Task: estimate the HSE06 with spin–orbit coupling result for mobile holes (h⁺) in MgHfN2 [R-3m].
Answer: S at carrier concentration 1e+18 cm⁻³ and T = 900 K 743 uV/K, S at carrier concentration 1e+19 cm⁻³ and T = 900 K 545 uV/K, S at carrier concentration 1e+20 cm⁻³ and T = 900 K 350 uV/K and S at carrier concentration 1e+21 cm⁻³ and T = 900 K 173 uV/K

Q: What does HSE06 with spin–orbit coupling give for n-type carriers in Cd5TeSe4 [P3m1]?
A: The S at carrier concentration 1e+18 cm⁻³ and T = 900 K is -323 uV/K, the S at carrier concentration 1e+19 cm⁻³ and T = 900 K is -170 uV/K and the S at carrier concentration 1e+20 cm⁻³ and T = 900 K is -67 uV/K.

Task: estimate the HSE06 with spin–orbit coupling result for mobile holes (h⁺) in calcium magnesium orthosilicate olivine.
Answer: S at carrier concentration 1e+18 cm⁻³ and T = 900 K 873 uV/K, S at carrier concentration 1e+19 cm⁻³ and T = 900 K 675 uV/K, S at carrier concentration 1e+20 cm⁻³ and T = 900 K 476 uV/K and S at carrier concentration 1e+21 cm⁻³ and T = 900 K 280 uV/K

Q: What does hybrid DFT (HSE06) give for electrons in CsDyS2 [P63/mmc]?
A: The S at carrier concentration 1e+18 cm⁻³ and T = 900 K is -652 uV/K, the S at carrier concentration 1e+19 cm⁻³ and T = 900 K is -454 uV/K, the S at carrier concentration 1e+20 cm⁻³ and T = 900 K is -260 uV/K and the S at carrier concentration 1e+21 cm⁻³ and T = 900 K is -93 uV/K.

Q: What does r²SCAN with spin–orbit coupling give for n-type carriers in GaGeF5 [Immm]?
A: The S at carrier concentration 1e+18 cm⁻³ and T = 900 K is -688 uV/K, the S at carrier concentration 1e+19 cm⁻³ and T = 900 K is -490 uV/K, the S at carrier concentration 1e+20 cm⁻³ and T = 900 K is -294 uV/K and the S at carrier concentration 1e+21 cm⁻³ and T = 900 K is -114 uV/K.

Task: estimate the HSE06 with spin–orbit coupling result for n-type carriers in C18H26K2N2O4S4 [P-1].
Answer: S at carrier concentration 1e+18 cm⁻³ and T = 900 K -753 uV/K, S at carrier concentration 1e+19 cm⁻³ and T = 900 K -555 uV/K, S at carrier concentration 1e+20 cm⁻³ and T = 900 K -356 uV/K and S at carrier concentration 1e+21 cm⁻³ and T = 900 K -155 uV/K

Task: estimate the HSE06 with spin–orbit coupling result for electrons in LaBiOS2 [P4/nmm].
Answer: S at carrier concentration 1e+18 cm⁻³ and T = 900 K -218 uV/K, S at carrier concentration 1e+19 cm⁻³ and T = 900 K -357 uV/K, S at carrier concentration 1e+20 cm⁻³ and T = 900 K -182 uV/K and S at carrier concentration 1e+21 cm⁻³ and T = 900 K -53 uV/K

Q: What does HSE06 with spin–orbit coupling give for mobile holes (h⁺) in SrSnS2 [Cm]?
A: The S at carrier concentration 1e+18 cm⁻³ and T = 900 K is 465 uV/K, the S at carrier concentration 1e+19 cm⁻³ and T = 900 K is 314 uV/K and the S at carrier concentration 1e+20 cm⁻³ and T = 900 K is 155 uV/K.

Task: estimate the r²SCAN with spin–orbit coupling result for n-type carriers in Bi3AsS6 [P21/m] (remark: The undoped crystal's own electrons and holes change the coefficient by 10 μV/K or more up to 10¹⁸ per cm³ at 600 K and up to 10¹⁹ at 900 K, and the second set's often at heavier doping and lower temperature too. Those values hang on the gap, and on giving electrons and holes the same relaxation time. r2SCAN usually makes a gap too narrow. HSE06 gives these bands a gap of 0.95 eV).
Answer: S at carrier concentration 1e+18 cm⁻³ and T = 900 K -265 uV/K, S at carrier concentration 1e+19 cm⁻³ and T = 900 K -313 uV/K, S at carrier concentration 1e+20 cm⁻³ and T = 900 K -171 uV/K and S at carrier concentration 1e+21 cm⁻³ and T = 900 K -47 uV/K

Task: estimate the r²SCAN with spin–orbit coupling result for n-type carriers in antifluorite sodium sulfide [Fm-3m].
Answer: S at carrier concentration 1e+18 cm⁻³ and T = 900 K -490 uV/K, S at carrier concentration 1e+19 cm⁻³ and T = 900 K -294 uV/K and S at carrier concentration 1e+20 cm⁻³ and T = 900 K -123 uV/K

Q: What does HSE06 with spin–orbit coupling give for mobile holes (h⁺) in Ba4ZrTi3O12 [I4mm]?
A: The S at carrier concentration 1e+18 cm⁻³ and T = 900 K is 782 uV/K, the S at carrier concentration 1e+19 cm⁻³ and T = 900 K is 584 uV/K, the S at carrier concentration 1e+20 cm⁻³ and T = 900 K is 386 uV/K and the S at carrier concentration 1e+21 cm⁻³ and T = 900 K is 199 uV/K.

Q: What does r²SCAN with spin–orbit coupling give for n-type carriers in monoclinic zinc diarsenide (remark: The undoped crystal's own electrons and holes change the coefficient by 10 μV/K or more up to 10¹⁸ per cm³ at 600 K and up to 10¹⁹ at 900 K, and the second set's often at heavier doping and lower temperature too. Those values hang on the gap, and on giving electrons and holes the same relaxation time. r2SCAN usually makes a gap too narrow. HSE06 gives these bands a gap of 0.91 eV)?
A: The S at carrier concentration 1e+18 cm⁻³ and T = 900 K is -155 uV/K, the S at carrier concentration 1e+19 cm⁻³ and T = 900 K is -315 uV/K, the S at carrier concentration 1e+20 cm⁻³ and T = 900 K is -201 uV/K and the S at carrier concentration 1e+21 cm⁻³ and T = 900 K is -90 uV/K.

Task: estimate the r²SCAN with spin–orbit coupling result for n-type carriers in Ba2Zr3O8 [C2/m].
Answer: S at carrier concentration 1e+18 cm⁻³ and T = 900 K -749 uV/K, S at carrier concentration 1e+19 cm⁻³ and T = 900 K -550 uV/K, S at carrier concentration 1e+20 cm⁻³ and T = 900 K -354 uV/K and S at carrier concentration 1e+21 cm⁻³ and T = 900 K -175 uV/K

Task: estimate the HSE06 with spin–orbit coupling result for n-type carriers in Sr2BiInO6 [P21/c].
Answer: S at carrier concentration 1e+18 cm⁻³ and T = 900 K -529 uV/K, S at carrier concentration 1e+19 cm⁻³ and T = 900 K -333 uV/K and S at carrier concentration 1e+20 cm⁻³ and T = 900 K -152 uV/K

Task: estimate the r²SCAN with spin–orbit coupling result for mobile holes (h⁺) in Ag2PdSnF8 [P-1] (remark: The undoped crystal's own electrons and holes change the coefficient by 10 μV/K or more up to 10¹⁸ per cm³ at 900 K, and the second set's often at heavier doping and lower temperature too. Those values hang on the gap, and on giving electrons and holes the same relaxation time. r2SCAN usually makes a gap too narrow. HSE06 gives these bands a gap of 2.94 eV; The holes are so heavy that they may hop rather than move in bands, which the calculation assumes).
Answer: S at carrier concentration 1e+18 cm⁻³ and T = 900 K 526 uV/K, S at carrier concentration 1e+19 cm⁻³ and T = 900 K 616 uV/K, S at carrier concentration 1e+20 cm⁻³ and T = 900 K 423 uV/K and S at carrier concentration 1e+21 cm⁻³ and T = 900 K 220 uV/K

Q: What does HSE06 with spin–orbit coupling give for mobile holes (h⁺) in BST50 [I4mm]?
A: The S at carrier concentration 1e+18 cm⁻³ and T = 900 K is 789 uV/K, the S at carrier concentration 1e+19 cm⁻³ and T = 900 K is 591 uV/K, the S at carrier concentration 1e+20 cm⁻³ and T = 900 K is 394 uV/K and the S at carrier concentration 1e+21 cm⁻³ and T = 900 K is 211 uV/K.

Task: estimate the r²SCAN with spin–orbit coupling result for electrons in Ga2Al4O9 [P-3c1].
Answer: S at carrier concentration 1e+18 cm⁻³ and T = 900 K -513 uV/K, S at carrier concentration 1e+19 cm⁻³ and T = 900 K -317 uV/K and S at carrier concentration 1e+20 cm⁻³ and T = 900 K -138 uV/K

Q: What does HSE06 with spin–orbit coupling give for holes in Ca4Cu3Zn2P5 [P63/mmc]?
A: The S at carrier concentration 1e+18 cm⁻³ and T = 900 K is 211 uV/K, the S at carrier concentration 1e+19 cm⁻³ and T = 900 K is 300 uV/K and the S at carrier concentration 1e+20 cm⁻³ and T = 900 K is 147 uV/K.

Task: estimate the r²SCAN with spin–orbit coupling result for holes in TiGeO4 [Cmmm].
Answer: S at carrier concentration 1e+18 cm⁻³ and T = 900 K 710 uV/K, S at carrier concentration 1e+19 cm⁻³ and T = 900 K 512 uV/K, S at carrier concentration 1e+20 cm⁻³ and T = 900 K 316 uV/K and S at carrier concentration 1e+21 cm⁻³ and T = 900 K 140 uV/K

Q: What does HSE06 with spin–orbit coupling give for mobile holes (h⁺) in zirconia [Pca21]?
A: The S at carrier concentration 1e+18 cm⁻³ and T = 900 K is 820 uV/K, the S at carrier concentration 1e+19 cm⁻³ and T = 900 K is 622 uV/K, the S at carrier concentration 1e+20 cm⁻³ and T = 900 K is 425 uV/K and the S at carrier concentration 1e+21 cm⁻³ and T = 900 K is 238 uV/K.

Q: What does r²SCAN with spin–orbit coupling give for n-type carriers in TlScSe2 [R-3m] (remark: The undoped crystal's own electrons and holes change the coefficient by 10 μV/K or more up to 10¹⁸ per cm³ at 600 K and up to 10¹⁹ at 900 K, and the second set's often at heavier doping and lower temperature too. Those values, of which some even have their sign reversed, hang on the gap, and on giving electrons and holes the same relaxation time. r2SCAN usually makes a gap too narrow. HSE06 gives these bands a gap of 0.88 eV)?
A: The S at carrier concentration 1e+18 cm⁻³ and T = 900 K is 139 uV/K, the S at carrier concentration 1e+19 cm⁻³ and T = 900 K is -490 uV/K, the S at carrier concentration 1e+20 cm⁻³ and T = 900 K is -409 uV/K and the S at carrier concentration 1e+21 cm⁻³ and T = 900 K is -218 uV/K.

Q: What does HSE06 with spin–orbit coupling give for mobile holes (h⁺) in calcium hafnate [R-3]?
A: The S at carrier concentration 1e+18 cm⁻³ and T = 900 K is 888 uV/K, the S at carrier concentration 1e+19 cm⁻³ and T = 900 K is 690 uV/K, the S at carrier concentration 1e+20 cm⁻³ and T = 900 K is 492 uV/K and the S at carrier concentration 1e+21 cm⁻³ and T = 900 K is 293 uV/K.

Task: estimate the HSE06 with spin–orbit coupling result for mobile holes (h⁺) in beta-cadmium oxalate.
Answer: S at carrier concentration 1e+18 cm⁻³ and T = 900 K 826 uV/K, S at carrier concentration 1e+19 cm⁻³ and T = 900 K 628 uV/K, S at carrier concentration 1e+20 cm⁻³ and T = 900 K 430 uV/K and S at carrier concentration 1e+21 cm⁻³ and T = 900 K 233 uV/K

Q: What does r²SCAN with spin–orbit coupling give for mobile holes (h⁺) in sodium octafluoroprotactinate(V) [I4/mmm]?
A: The S at carrier concentration 1e+18 cm⁻³ and T = 900 K is 874 uV/K, the S at carrier concentration 1e+19 cm⁻³ and T = 900 K is 675 uV/K, the S at carrier concentration 1e+20 cm⁻³ and T = 900 K is 477 uV/K and the S at carrier concentration 1e+21 cm⁻³ and T = 900 K is 282 uV/K.

Q: What does r²SCAN with spin–orbit coupling give for holes in K2C2O4·H2O [C2/c] (remark: The holes are so heavy that they may hop rather than move in bands, which the calculation assumes)?
A: The S at carrier concentration 1e+18 cm⁻³ and T = 900 K is 865 uV/K, the S at carrier concentration 1e+19 cm⁻³ and T = 900 K is 666 uV/K, the S at carrier concentration 1e+20 cm⁻³ and T = 900 K is 468 uV/K and the S at carrier concentration 1e+21 cm⁻³ and T = 900 K is 270 uV/K.

Q: What does r²SCAN with spin–orbit coupling give for n-type carriers in fluor-topaz (Al2SiO4F2)?
A: The S at carrier concentration 1e+18 cm⁻³ and T = 900 K is -536 uV/K, the S at carrier concentration 1e+19 cm⁻³ and T = 900 K is -339 uV/K and the S at carrier concentration 1e+20 cm⁻³ and T = 900 K is -156 uV/K.

Q: What does HSE06 with spin–orbit coupling give for holes in La2MgTiO6 [P21/c]?
A: The S at carrier concentration 1e+18 cm⁻³ and T = 900 K is 838 uV/K, the S at carrier concentration 1e+19 cm⁻³ and T = 900 K is 640 uV/K, the S at carrier concentration 1e+20 cm⁻³ and T = 900 K is 442 uV/K and the S at carrier concentration 1e+21 cm⁻³ and T = 900 K is 251 uV/K.

Task: estimate the r²SCAN with spin–orbit coupling result for n-type carriers in RbLiCrO4 [P31c] (remark: The electrons are so heavy that they may hop rather than move in bands, which the calculation assumes).
Answer: S at carrier concentration 1e+18 cm⁻³ and T = 900 K -875 uV/K, S at carrier concentration 1e+19 cm⁻³ and T = 900 K -676 uV/K, S at carrier concentration 1e+20 cm⁻³ and T = 900 K -478 uV/K and S at carrier concentration 1e+21 cm⁻³ and T = 900 K -278 uV/K

Task: estimate the r²SCAN with spin–orbit coupling result for holes in Zn4TeSe3 [P-43m].
Answer: S at carrier concentration 1e+18 cm⁻³ and T = 900 K 649 uV/K, S at carrier concentration 1e+19 cm⁻³ and T = 900 K 452 uV/K, S at carrier concentration 1e+20 cm⁻³ and T = 900 K 261 uV/K and S at carrier concentration 1e+21 cm⁻³ and T = 900 K 116 uV/K

Q: What does HSE06 with spin–orbit coupling give for mobile holes (h⁺) in ScNbIr2Sb2 [Pmn21]?
A: The S at carrier concentration 1e+18 cm⁻³ and T = 900 K is 496 uV/K, the S at carrier concentration 1e+19 cm⁻³ and T = 900 K is 417 uV/K, the S at carrier concentration 1e+20 cm⁻³ and T = 900 K is 225 uV/K and the S at carrier concentration 1e+21 cm⁻³ and T = 900 K is 83 uV/K.

Q: What does HSE06 with spin–orbit coupling give for n-type carriers in La3AgSnS7 [P63]?
A: The S at carrier concentration 1e+18 cm⁻³ and T = 900 K is -707 uV/K, the S at carrier concentration 1e+19 cm⁻³ and T = 900 K is -509 uV/K, the S at carrier concentration 1e+20 cm⁻³ and T = 900 K is -313 uV/K and the S at carrier concentration 1e+21 cm⁻³ and T = 900 K is -128 uV/K.

Q: What does r²SCAN with spin–orbit coupling give for n-type carriers in SrAgAlF6 [P-31c]?
A: The S at carrier concentration 1e+18 cm⁻³ and T = 900 K is -571 uV/K, the S at carrier concentration 1e+19 cm⁻³ and T = 900 K is -374 uV/K and the S at carrier concentration 1e+20 cm⁻³ and T = 900 K is -189 uV/K.